Q: What does r2SCAN give for orthorhombic Mn3Sb2 (Ibam, orthorhombic)?
A: The magnetic moment per atom is 1.0 μB/atom.

Task: estimate the r2SCAN result for hexagonal TlAuY (P-62m, hexagonal).
Answer: magnetic moment per atom 0.0 μB/atom

Task: estimate the r2SCAN+U result for trigonal Ni2TeO6 (P312, trigonal) (remark: the magnetic order is undecided).
Answer: magnetic moment per atom 0.2 μB/atom

Task: estimate the PBE result for tetragonal ScAsS (P4/nmm, tetragonal).
Answer: magnetic moment per atom 0.0 μB/atom